Crystal	System	Functional	Remark	Result
Ru cluster with 2 atoms on a free-standing MoS₂ single layer containing V_S at one in 16 top S sites	lowest-lying isomer found, unreacted with the support	HSE06+D3(BJ)//r²SCAN+rVV10	the same calculation in r2SCAN+rVV10 missed its lab check; each separated part has a vacancy of its own; the program warned about an electronic state	average adatom–adatom binding energy per atom of the cluster, isolated-adatom reference (positive = attractive) -0.86 eV; reaction energy for cluster(N) → cluster(N−1) + isolated adatom, all adsorbed -1.72 eV
cluster of 2 Nb atoms on Si(111) terminated by a single H on each top Si atom	putative ground state, reactive adsorption included	r²SCAN+rVV10	this method missed its lab check; it reacts with the surface, and a lower structure may well be missing	average adatom–adatom binding energy per atom of the cluster, isolated-adatom reference (positive = attractive) 0.92 eV; E/atom above the bulk metal 2.45 eV; cohesive energy per atom of the adsorbed cluster, including its bonding to the surface, vs. free atoms (positive = bound) 4.31 eV
3-atom Al cluster on clean W₂N(001) in the tetragonal β-Mo₂N structure type	lowest-lying isomer found, unreacted with the support	RPBE	the same calculation in r2SCAN+rVV10 missed its lab check; the surface is metastable, as it has a lower form	average adatom–adatom binding energy per atom of the cluster, isolated-adatom reference (positive = attractive) 0.04 eV; reaction energy for cluster(N) → cluster(N−1) + isolated adatom, all adsorbed 0.30 eV; E/atom above the bulk metal -0.51 eV; cohesive energy per atom of the adsorbed cluster, including its bonding to the surface, vs. free atoms (positive = bound) 3.67 eV
Al_2/Gr	lowest-lying isomer found, unreacted with the support	rev-vdW-DF2	the same calculation in r2SCAN+rVV10 missed its lab check	average adatom–adatom binding energy per atom of the cluster, isolated-adatom reference (positive = attractive) 0.05 eV; reaction energy for cluster(N) → cluster(N−1) + isolated adatom, all adsorbed 0.10 eV; E/atom above the bulk metal 2.19 eV; cohesive energy per atom of the adsorbed cluster, including its bonding to the surface, vs. free atoms (positive = bound) 1.16 eV
4-atom W nucleus on low-cristobalite SiO₂(101) covered with 4.9 Si-CH₃ moieties per nm²	lowest-lying isomer found, unreacted with the support	PBEsol	the same calculation in r2SCAN+rVV10 missed its lab check; rests on an intact structure that is metastable against reacting with the surface	average adatom–adatom binding energy per atom of the cluster, isolated-adatom reference (positive = attractive) 4.38 eV; reaction energy for cluster(N) → cluster(N−1) + isolated adatom, all adsorbed 6.10 eV
3-atom Sb cluster on the W(110) surface	lowest-lying isomer found, unreacted with the support	PBEsol	the same calculation in r2SCAN+rVV10 missed its lab check	average adatom–adatom binding energy per atom of the cluster, isolated-adatom reference (positive = attractive) -0.13 eV; reaction energy for cluster(N) → cluster(N−1) + isolated adatom, all adsorbed -0.22 eV; cohesive energy per atom of the adsorbed cluster, including its bonding to the surface, vs. free atoms (positive = bound) 4.92 eV
supported Ir_6 cluster on bare TiN(100)	lowest-lying isomer found, unreacted with the support	r²SCAN+rVV10	this method missed its lab check; a larger cell may hold a lower, longer shape	average adatom–adatom binding energy per atom of the cluster, isolated-adatom reference (positive = attractive) 1.16 eV; reaction energy for cluster(N) → cluster(N−1) + isolated adatom, all adsorbed 1.31 eV; E/atom above the bulk metal 1.74 eV; cohesive energy per atom of the adsorbed cluster, including its bonding to the surface, vs. free atoms (positive = bound) 5.84 eV; fragmentation energy into adsorbed clusters of 4 and 2 atoms 1.71 eV; fragmentation energy into adsorbed clusters of 3 and 3 atoms 2.13 eV
Cu_4 on unpassivated Ge(100) p(2×2) (buckled-dimer reconstruction)	lowest-lying isomer found, unreacted with the support	PBEsol	the same calculation in r2SCAN+rVV10 missed its lab check; an atom lies within the surface; may include a change of the surface itself; includes the cost of raising sunken adatoms to the surface	average adatom–adatom binding energy per atom of the cluster, isolated-adatom reference (positive = attractive) 0.12 eV; reaction energy for cluster(N) → cluster(N−1) + isolated adatom, all adsorbed -0.09 eV
Ag_2 cluster on the clean W-terminated WC(0001) surface	lowest-lying isomer found, unreacted with the support	PBEsol	the same calculation in r2SCAN+rVV10 missed its lab check	average adatom–adatom binding energy per atom of the cluster, isolated-adatom reference (positive = attractive) -0.02 eV; reaction energy for cluster(N) → cluster(N−1) + isolated adatom, all adsorbed -0.03 eV; E/atom above the bulk metal 0.08 eV; cohesive energy per atom of the adsorbed cluster, including its bonding to the surface, vs. free atoms (positive = bound) 3.01 eV
supported In_3 cluster on bare AlN(101̄0)	lowest-lying isomer found, unreacted with the support	rev-vdW-DF2	the same calculation in r2SCAN+rVV10 missed its lab check; a cluster changed between flat and heaped in this method	average adatom–adatom binding energy per atom of the cluster, isolated-adatom reference (positive = attractive) 0.28 eV; reaction energy for cluster(N) → cluster(N−1) + isolated adatom, all adsorbed 0.61 eV; cohesive energy per atom of the adsorbed cluster, including its bonding to the surface, vs. free atoms (positive = bound) 2.27 eV
a 5-atom Pd cluster on bare α-Al2O3(0001)	lowest form found, unreacted with the surface	rev-vdW-DF2	the same calculation in r2SCAN+rVV10 missed its lab check	average adatom–adatom binding energy per atom of the cluster, isolated-adatom reference (positive = attractive) 0.94 eV; reaction energy for cluster(N) → cluster(N−1) + isolated adatom, all adsorbed 1.03 eV; E/atom above the bulk metal 1.48 eV; cohesive energy per atom of the adsorbed cluster, including its bonding to the surface, vs. free atoms (positive = bound) 2.55 eV; fragmentation energy into adsorbed clusters of 3 and 2 atoms 2.18 eV
6-atom Al cluster on the Al(111) surface	lowest-lying isomer found, unreacted with the support	RPBE	the same calculation in r2SCAN+rVV10 missed its lab check; a larger cell may hold a lower, longer shape	average adatom–adatom binding energy per atom of the cluster, isolated-adatom reference (positive = attractive) 0.44 eV; reaction energy for cluster(N) → cluster(N−1) + isolated adatom, all adsorbed 0.59 eV; E/atom above the bulk metal 0.27 eV; cohesive energy per atom of the adsorbed cluster, including its bonding to the surface, vs. free atoms (positive = bound) 2.89 eV; fragmentation energy into adsorbed clusters of 4 and 2 atoms 0.82 eV; fragmentation energy into adsorbed clusters of 3 and 3 atoms 0.77 eV
supported Rh_4 cluster on bare TiC(100)	lowest-lying isomer found, unreacted with the support	PBEsol	the same calculation in r2SCAN+rVV10 missed its lab check; rests on an intact structure that is metastable against reacting with the surface	average adatom–adatom binding energy per atom of the cluster, isolated-adatom reference (positive = attractive) 0.60 eV; reaction energy for cluster(N) → cluster(N−1) + isolated adatom, all adsorbed 0.95 eV; E/atom above the bulk metal 1.01 eV; cohesive energy per atom of the adsorbed cluster, including its bonding to the surface, vs. free atoms (positive = bound) 5.67 eV; fragmentation energy into adsorbed clusters of 2 and 2 atoms 0.79 eV
3-atom Rh cluster on Ru(0001), with a full layer of H in fcc hollows	putative ground state, reactive adsorption included	r²SCAN+rVV10	this method missed its lab check; it reacts with the surface, and a lower structure may well be missing	average adatom–adatom binding energy per atom of the cluster, isolated-adatom reference (positive = attractive) 0.76 eV; E/atom above the bulk metal 1.03 eV; cohesive energy per atom of the adsorbed cluster, including its bonding to the surface, vs. free atoms (positive = bound) 4.76 eV
cluster of 6 Bi atoms on the clean (100) surface of distorted cubic TaN	lowest-lying isomer found, unreacted with the support	PBEsol	the same calculation in r2SCAN+rVV10 missed its lab check; a larger cell may hold a lower, longer shape; a soft, vacancy-free slab, unlike the real crystal	average adatom–adatom binding energy per atom of the cluster, isolated-adatom reference (positive = attractive) 0.33 eV; reaction energy for cluster(N) → cluster(N−1) + isolated adatom, all adsorbed 0.47 eV; cohesive energy per atom of the adsorbed cluster, including its bonding to the surface, vs. free atoms (positive = bound) 3.30 eV; fragmentation energy into adsorbed clusters of 4 and 2 atoms 0.11 eV; fragmentation energy into adsorbed clusters of 3 and 3 atoms -0.02 eV
a 3-atom Cu cluster on bare wurtzite ZnO(10-10)	lowest form found, unreacted with the surface	PBEsol	the same calculation in r2SCAN+rVV10 missed its lab check	average adatom–adatom binding energy per atom of the cluster, isolated-adatom reference (positive = attractive) 0.81 eV; reaction energy for cluster(N) → cluster(N−1) + isolated adatom, all adsorbed 1.11 eV; E/atom above the bulk metal 1.34 eV; cohesive energy per atom of the adsorbed cluster, including its bonding to the surface, vs. free atoms (positive = bound) 2.73 eV
a 2-atom W cluster on monolayer MoSe2	lowest form found, unreacted with the surface	rev-vdW-DF2	the same calculation in r2SCAN+rVV10 missed its lab check; rests on an intact structure that is metastable against reacting with the surface	average adatom–adatom binding energy per atom of the cluster, isolated-adatom reference (positive = attractive) 1.82 eV; reaction energy for cluster(N) → cluster(N−1) + isolated adatom, all adsorbed 3.64 eV; E/atom above the bulk metal 5.18 eV; cohesive energy per atom of the adsorbed cluster, including its bonding to the surface, vs. free atoms (positive = bound) 3.56 eV
supported In_5 cluster on bare MgO(100)	lowest-lying isomer found, unreacted with the support	rev-vdW-DF2	the same calculation in r2SCAN+rVV10 missed its lab check	average adatom–adatom binding energy per atom of the cluster, isolated-adatom reference (positive = attractive) 1.01 eV; reaction energy for cluster(N) → cluster(N−1) + isolated adatom, all adsorbed 0.80 eV; cohesive energy per atom of the adsorbed cluster, including its bonding to the surface, vs. free atoms (positive = bound) 1.72 eV; fragmentation energy into adsorbed clusters of 3 and 2 atoms 1.60 eV
5-atom Cu cluster on the Ag(111) surface	lowest-lying isomer found, unreacted with the support	r²SCAN+rVV10	this method missed its lab check	average adatom–adatom binding energy per atom of the cluster, isolated-adatom reference (positive = attractive) 0.47 eV; reaction energy for cluster(N) → cluster(N−1) + isolated adatom, all adsorbed 0.71 eV; E/atom above the bulk metal 0.92 eV; cohesive energy per atom of the adsorbed cluster, including its bonding to the surface, vs. free atoms (positive = bound) 3.22 eV; fragmentation energy into adsorbed clusters of 3 and 2 atoms 1.19 eV
5-atom Pt cluster on the Cu(100) surface	lowest-lying isomer found, unreacted with the support	r²SCAN+rVV10	this method missed its lab check; a larger cell may hold a lower, longer shape	average adatom–adatom binding energy per atom of the cluster, isolated-adatom reference (positive = attractive) 0.37 eV; reaction energy for cluster(N) → cluster(N−1) + isolated adatom, all adsorbed 0.72 eV; E/atom above the bulk metal 0.33 eV; cohesive energy per atom of the adsorbed cluster, including its bonding to the surface, vs. free atoms (positive = bound) 5.78 eV; fragmentation energy into adsorbed clusters of 3 and 2 atoms 0.67 eV
a 2-atom Co cluster on monolayer 1T-HfS2	lowest form found, unreacted with the surface	PBEsol	the same calculation in r2SCAN+rVV10 missed its lab check; rests on an intact structure that is metastable against reacting with the surface	average adatom–adatom binding energy per atom of the cluster, isolated-adatom reference (positive = attractive) -0.20 eV; reaction energy for cluster(N) → cluster(N−1) + isolated adatom, all adsorbed -0.40 eV; E/atom above the bulk metal 1.17 eV; cohesive energy per atom of the adsorbed cluster, including its bonding to the surface, vs. free atoms (positive = bound) 4.65 eV
adsorbed Ru5 cluster on the basal plane of monolayer 1T-SnS₂	lowest-lying isomer found, unreacted with the support	r²SCAN+rVV10	this method missed its lab check; a much lower form may have been missed; rests on an intact structure that is metastable against reacting with the surface	average adatom–adatom binding energy per atom of the cluster, isolated-adatom reference (positive = attractive) -0.12 eV; reaction energy for cluster(N) → cluster(N−1) + isolated adatom, all adsorbed -1.81 eV; E/atom above the bulk metal 1.99 eV; cohesive energy per atom of the adsorbed cluster, including its bonding to the surface, vs. free atoms (positive = bound) 4.68 eV; fragmentation energy into adsorbed clusters of 3 and 2 atoms 3.21 eV
adsorbed Ta2 cluster on the basal plane of monolayer 1T-PtSe₂	putative ground state, reactive adsorption included	PBEsol	the same calculation in r2SCAN+rVV10 missed its lab check; an atom lies within the surface; it reacts with the surface, and a lower structure may well be missing	average adatom–adatom binding energy per atom of the cluster, isolated-adatom reference (positive = attractive) 0.55 eV; E/atom above the bulk metal 0.50 eV; cohesive energy per atom of the adsorbed cluster, including its bonding to the surface, vs. free atoms (positive = bound) 8.43 eV
6-atom zinc nucleus on the clean monoclinic HfO₂(1̄11) surface	lowest-lying isomer found, unreacted with the support	r²SCAN+rVV10	this method missed its lab check	average adatom–adatom binding energy per atom of the cluster, isolated-adatom reference (positive = attractive) 0.34 eV; reaction energy for cluster(N) → cluster(N−1) + isolated adatom, all adsorbed 0.60 eV; E/atom above the bulk metal 0.81 eV; cohesive energy per atom of the adsorbed cluster, including its bonding to the surface, vs. free atoms (positive = bound) 0.88 eV; fragmentation energy into adsorbed clusters of 4 and 2 atoms 0.93 eV; fragmentation energy into adsorbed clusters of 3 and 3 atoms 0.59 eV
supported Mo_3 cluster on bare ZrN(100)	lowest-lying isomer found, unreacted with the support	RPBE	the same calculation in r2SCAN+rVV10 missed its lab check	average adatom–adatom binding energy per atom of the cluster, isolated-adatom reference (positive = attractive) 1.03 eV; reaction energy for cluster(N) → cluster(N−1) + isolated adatom, all adsorbed 1.38 eV; E/atom above the bulk metal 2.21 eV; cohesive energy per atom of the adsorbed cluster, including its bonding to the surface, vs. free atoms (positive = bound) 3.44 eV
5-atom Al cluster on the Pt(111) surface	lowest-lying isomer found, unreacted with the support	r²SCAN+rVV10	this method missed its lab check; the program warned about an electronic state	average adatom–adatom binding energy per atom of the cluster, isolated-adatom reference (positive = attractive) -0.14 eV; E/atom above the bulk metal -1.40 eV; cohesive energy per atom of the adsorbed cluster, including its bonding to the surface, vs. free atoms (positive = bound) 5.14 eV; fragmentation energy into adsorbed clusters of 3 and 2 atoms -0.31 eV
supported Au_2 cluster on bare TaC(100)	lowest-lying isomer found, unreacted with the support	RPBE	the same calculation in r2SCAN+rVV10 missed its lab check	average adatom–adatom binding energy per atom of the cluster, isolated-adatom reference (positive = attractive) 0.04 eV; reaction energy for cluster(N) → cluster(N−1) + isolated adatom, all adsorbed 0.07 eV; E/atom above the bulk metal 0.35 eV; cohesive energy per atom of the adsorbed cluster, including its bonding to the surface, vs. free atoms (positive = bound) 2.11 eV
a 2-atom Ir cluster on bare C54-TiSi2(001)	lowest form found, including any reaction with the surface	RPBE	the same calculation in r2SCAN+rVV10 missed its lab check; may include a change of the surface itself; it reacts with the surface, and a lower structure may well be missing; the thin slab distorts; the surface is metastable, as it has a lower form	average adatom–adatom binding energy per atom of the cluster, isolated-adatom reference (positive = attractive) -0.23 eV; E/atom above the bulk metal -0.79 eV; cohesive energy per atom of the adsorbed cluster, including its bonding to the surface, vs. free atoms (positive = bound) 7.32 eV
W_5 cluster supported on a WS₂ monolayer	lowest-lying isomer found, unreacted with the support	PBEsol	the same calculation in r2SCAN+rVV10 missed its lab check; rests on an intact structure that is metastable against reacting with the surface	average adatom–adatom binding energy per atom of the cluster, isolated-adatom reference (positive = attractive) 3.68 eV; reaction energy for cluster(N) → cluster(N−1) + isolated adatom, all adsorbed 4.32 eV; E/atom above the bulk metal 3.59 eV; cohesive energy per atom of the adsorbed cluster, including its bonding to the surface, vs. free atoms (positive = bound) 5.55 eV
3-atom Ni cluster on bare NiSi(010), in the setting Pnma, whose b is the shortest axis	putative ground state, reactive adsorption included	r²SCAN+rVV10	this method missed its lab check; may include a change of the surface itself; it reacts with the surface, and a lower structure may well be missing; the thin slab distorts; the surface is metastable, as it has a lower form	average adatom–adatom binding energy per atom of the cluster, isolated-adatom reference (positive = attractive) 0.04 eV; E/atom above the bulk metal -0.58 eV; cohesive energy per atom of the adsorbed cluster, including its bonding to the surface, vs. free atoms (positive = bound) 5.43 eV
supported cluster of 4 tungsten atoms on bare β-Mo₂N(001)	lowest-lying isomer found, unreacted with the support	PBEsol	the same calculation in r2SCAN+rVV10 missed its lab check; rests on an intact structure that is metastable against reacting with the surface	average adatom–adatom binding energy per atom of the cluster, isolated-adatom reference (positive = attractive) 0.85 eV; reaction energy for cluster(N) → cluster(N−1) + isolated adatom, all adsorbed 1.70 eV; E/atom above the bulk metal 1.93 eV; cohesive energy per atom of the adsorbed cluster, including its bonding to the surface, vs. free atoms (positive = bound) 7.21 eV; fragmentation energy into adsorbed clusters of 2 and 2 atoms 2.45 eV
a 3-atom Rh cluster on Ir(111)	lowest form found, unreacted with the surface	RPBE	the same calculation in r2SCAN+rVV10 missed its lab check	average adatom–adatom binding energy per atom of the cluster, isolated-adatom reference (positive = attractive) 0.32 eV; reaction energy for cluster(N) → cluster(N−1) + isolated adatom, all adsorbed 0.61 eV; E/atom above the bulk metal 0.69 eV; cohesive energy per atom of the adsorbed cluster, including its bonding to the surface, vs. free atoms (positive = bound) 4.30 eV